DFT results

Crystal  Space group  Case  Theory  Result
GaPdCl5  Pnna, orthorhombic  -  r2SCAN  density 3.04 g/cm³; energy above competing phases 49 meV/atom; cohesive energy 2.89 eV/atom
Zn-doped GaSe (10^16.5 cm⁻³) grown at 900 °C with an anion share of 1  -  -  VASP (PBEsol with hybrid band edges)  log10 of the holes per cm³ 14.21; log10 of the compensating charge per cm³ 16.54; supersaturation -0.572 eV
Zn4Rh7P6  Im-3m, cubic  (211) face  RPBE  adsorption energy of C by RPBE 2.81 eV; adsorption energy of CH3 by RPBE 0.54 eV; adsorption energy of C less that of CH3 by RPBE 2.27 eV
GdNi2B2C  I4/mmm  -  r2SCAN  volume 10.9 Å³ per atom
SnNa2S3  C2/m, monoclinic  -  r2SCAN+rVV10  energy of formation -1.05 eV per atom
CdRb4O3  C2/m, monoclinic  -  r2SCAN  density 4.29 g/cm³; energy above competing phases 94 meV/atom; cohesive energy 2.68 eV/atom
Nb8ZrLa  P4/nmm, tetragonal  -  PBE  net moment 0.00 μB per atom
B2 PtHf  Pm-3m, cubic  (100) face  r2SCAN  surface energy 1.43 J/m²
ordered CuAlSe0.5S1.5  Pm, monoclinic  (100) face  HSE06, with the vacuum from r2SCAN+rVV10  ionisation energy by HSE06 5.45 eV; electron affinity by HSE06 at the most stable face 3.05 eV
Al2NiCo  Fm-3m, cubic  -  r2SCAN  net moment 0.30 μB per atom
3C-SiC:OV⁰ with side C/C/C and strain (%) = (+2, +2, −2)  -  -  ΔSCF r2SCAN with Berry-phase dipoles  Stark dipole along z -0.417 D
Ba2Be3B2O8  R32  -  r2SCAN  computed band gap 5.18 eV
Si: silicon with 1 Ni, 1 P and 2 H added, and 2 Si removed, structure b5b307  -  -  Ours   (PBEsol)  energy from the start -0.39 eV
SnCuLa3S7  P63, hexagonal  -  r2SCAN  shear modulus 27 GPa; Young's modulus 71 GPa
TaLaON2  Fmmm, orthorhombic  (110) face  band alignment in G0W0 (on r2SCAN's bands)  ionisation energy by G0W0 5.27 eV; electron affinity by G0W0 at the most stable face 3.68 eV
PtRe  Pmma, orthorhombic  (001) face  PBE  work function 5.24 eV
Fe2TlAs2  Cmcm  (010) surface  learned potential, on a structure that it relaxed and DFT didn't  adsorption energy of C by a learned potential, which relaxed the structure 2.66 eV; adsorption energy of O by a learned potential, which relaxed the structure 1.28 eV; adsorption energy of C less that of O by a learned potential, which relaxed the structure 1.38 eV
ZrPbSi2O8  C2/m, monoclinic  -  r2SCAN+rVV10  volume 11.2 Å³ per atom
Mg2CaCl6  R-3, rhombohedral  (0001) face  r2SCAN+rVV10  ionization potential 8.41 eV
HfO2:La with a 3-fold VO beside the dopant (Δμ(O) = −4.5 eV)  -  -  VASP (HSE06 single points, Freysoldt)  relaxation energy of the first electron 1.05 eV; optical depth of the first electron 3.02 eV; binding energy 1.15 eV
scheelite-type ZrGeO4  -  -  HSE06  computed least direct gap 5.96 eV; computed band gap with spin-orbit coupling 5.80 eV
TiIn4Ge3O14  R-3m, rhombohedral  -  HSE06  computed least direct gap 3.11 eV
AuPt2Cs  R-3m, rhombohedral  -  r2SCAN  energy of formation -0.22 eV per atom
HgPd2Ac2  Cmmm, orthorhombic  (010) face  r2SCAN+rVV10  surface energy 0.94 J/m²
monoclinic AlGaO3  C2/m, monoclinic  -  r2SCAN  density 4.89 g/cm³; energy above competing phases 2 meV/atom; cohesive energy 5.69 eV/atom
In2CaO4  Fd-3m, cubic  -  G0W0@r2SCAN  computed excess of the least direct gap over the band gap by G0W0, before the exciton 0.00 eV
LuLaGe  P4/nmm, tetragonal  -  r2SCAN+rVV10  computed band gap 0.00 eV
In2Sc  I41/amd, tetragonal  -  r2SCAN  volume 22.6 Å³ per atom
Ir2Rh3CoP3  P4/nmm, tetragonal  (001) face  RPBE  adsorption energy of N by RPBE 0.15 eV
PbBaTeO6  P312, trigonal  -  r2SCAN+rVV10  computed band gap 2.39 eV
InAgS2  Pna21, orthorhombic  -  a fit to the RPA's screening (on r2SCAN's bands)  inverse range of the screening 1.22 Å⁻¹
carbon face of cubic (3C) SiC(111) strained by −0.5% with nitrogen on two thirds of the sites and CH3 on the rest  -  -  Ours   (r2SCAN)  ionisation potential 5.21 eV; electron affinity 3.53 eV